First-principles data

cubic ordered Si₀.₃₇₅Ge₀.₆₂₅ in P-43m, No. 215 by r2SCAN+rVV10 (remark: doubtful: it includes the strain energy of another functional's geometry) => energy of mixing from Si and Ge in the Fd-3m structure 13.31 meV/atom
zinc-blende Si₀.₅Ge₀.₅ by PBE (remark: doubtful) => energy of mixing from Si and Ge in the Fd-3m structure 24.55 meV/atom
cubic ordered Si₀.₆₂₅Ge₀.₃₇₅ in P-43m, No. 215 by PW91 (remark: doubtful: it includes the strain energy of another functional's geometry) => energy of mixing from Si and Ge in the Fd-3m structure 21.69 meV/atom
SiGe7 in P-43m by PBE => energy of mixing from Si and Ge in the Fd-3m structure 11.40 meV/atom
SiGe3 in P-4m2 by PBE (remark: doubtful: it includes the strain energy of another functional's geometry) => energy of mixing from Si and Ge in the Fd-3m structure 14.86 meV/atom